First-principles data

SOGGA gives the (101) surface of Y5PdCu4 in P4/mmm (10.1 Å film) a DOS within ~0.2 eV of E$_F$ of 0.764 states/eV per atom.

hybrid DFT (HSE06) gives the (100) facet of CoRu$_3$Sc$_4$ in I4/mmm (4.4 Å film) a DOS within ~0.2 eV of E$_F$ of 0.449 states/eV per atom, a spin polarization ratio near the Fermi energy of -13.45 % and a largest local magnetic moment (spin contribution) of 1.906 μ_B.

mTASK predicts that CuMoTiHf in P4mm has a DOS within ~0.2 eV of E$_F$ of 0.807 states/eV per atom and a mean Fermi velocity ⟨v$_F$⟩ of 4.044 10⁵ m/s.

DFT-PBEsol gives the (100) facet of VTiC in I-4m2 (6.2 Å film) a DOS within ~0.2 eV of E$_F$ of 0.817 states/eV per atom.

BEEF-vdW predicts that InSc$_2$N in P6$_3$/mmc has a DOS within ~0.2 eV of E$_F$ of 0.574 states/eV per atom.

DFT (r2SCAN) gives the (11-20) facet of AgScGe in P-6m2 (4.3 Å film) a DOS within ~0.2 eV of E$_F$ of 0.608 states/eV per atom.

MS-B86bl gives the (110) facet of Al$_2$AgMn in P4/mmm (5.9 Å film) (remark: doubtful) a DOS within ~0.2 eV of E$_F$ of 0.449 states/eV per atom and a spin polarization ratio near the Fermi energy of -24.47 %.

HSE03 gives the (100) surface of YPt2Cu in I4/mmm (10.2 Å film) (remark: doubtful) a DOS within ~0.2 eV of E$_F$ of 0.363 states/eV per atom.

MS1 predicts that orthorhombic IrV has a DOS within ~0.2 eV of E$_F$ of 0.470 states/eV per atom and a mean Fermi velocity ⟨v$_F$⟩ of 2.992 10⁵ m/s.

DFT (LDA) gives RuTlOCl4 in C2/m a DOS within ~0.2 eV of E$_F$ of 0.377 states/eV per atom.

vdW-DF-cx gives IrSr$_2$O$_3$ in Immm a DOS within ~0.2 eV of E$_F$ of 0.266 states/eV per atom.

MS-PBEl predicts that the (10-10) facet of In$_3$PdRu$_2$Sc$_3$ in P-62m (13.2 Å film) has a DOS within ~0.2 eV of E$_F$ of 0.761 states/eV per atom.

BEEF-vdW gives the (110) facet of RhIrFeSc in F-43m (4.4 Å film) a DOS within ~0.2 eV of E$_F$ of 1.002 states/eV per atom, a spin polarization ratio near the Fermi energy of -9.17 % and a largest local magnetic moment (spin contribution) of 2.882 μ_B.

DFT (r2SCAN) predicts that Al$_2$Ni$_2$Sc in P4/nmm has a DOS within ~0.2 eV of E$_F$ of 0.588 states/eV per atom.

HSE12s predicts that the (100) facet of Ti$_2$HfSi$_2$ in P4/mbm (6.9 Å film) has a DOS within ~0.2 eV of E$_F$ of 0.910 states/eV per atom.

DFT-PBEsol gives the (100) facet of ordered CdS$_{0.2}$Se$_{0.8}$ in Immm (5.9 Å film) a DOS within ~0.2 eV of E$_F$ of 0.392 states/eV per atom.

DFT (LDA) predicts that the (001) facet of Ti$_5$O$_2$ in C2/c (5.4 Å film) has a DOS within ~0.2 eV of E$_F$ of 0.993 states/eV per atom.

DFT (LDA) gives the (010) facet of NiPdTe in Pnma (7.5 Å film) a DOS within ~0.2 eV of E$_F$ of 0.738 states/eV per atom.

HISS gives the (100) surface of Pd3Cu7 in C2/m (19.3 Å film) a DOS within ~0.2 eV of E$_F$ of 0.178 states/eV per atom.

DFT-PBEsol predicts that the (0001) facet of Ag$_3$Sc$_2$Mg$_2$ in R-3m (21.3 Å film) has a DOS within ~0.2 eV of E$_F$ of 0.640 states/eV per atom.

hybrid DFT (HSE06) predicts that MgLa2Co2 in P4/mbm has a DOS within ~0.2 eV of E$_F$ of 0.618 states/eV per atom.

DFT-PBEsol gives the (010) facet of Y$_6$GeTe$_3$Se$_2$ in C2/m (6.2 Å film) a DOS within ~0.2 eV of E$_F$ of 0.483 states/eV per atom.

DFT-PBEsol gives the (110) facet of In$_5$Zr$_4$Sc in P4/mmm (8.8 Å film) a DOS within ~0.2 eV of E$_F$ of 1.009 states/eV per atom.

rMS-RPBEl predicts that the (110) facet of AuPdYMg in F-43m (9.6 Å film) has a DOS within ~0.2 eV of E$_F$ of 0.620 states/eV per atom.